PBEsol run on Sc-doped wurtzite AlN with Sc on 25% of cation sites, fully relaxed Al36Sc12N48 supercell, one special quasi-random structure finished: open-circuit longitudinal sound velocity along the c axis = 9.02 km/s